First-principles data

Compound & System & Theory & Remark & Harmonic wavenumber [cm-1] \\
\hline
α-cristobalite SiO2(101) with 4.9 single silanols per nm² & band of the skeletal bend at O bonded to C and Ru (mixed with the skeletal bend at Ru bonded to four O; one mode per cell) at the reacting site after the step O-Ru(C5H5)* + HCOOH → O-Ru(O2CH)* + CpH (earlier: RuCp2 binds at O-H and loses Cp as CpH), 1.6 nm² cell & rev-vdW-DF2 & such values missed their lab check in r2SCAN+rVV10; the product may have lower forms & 773 \\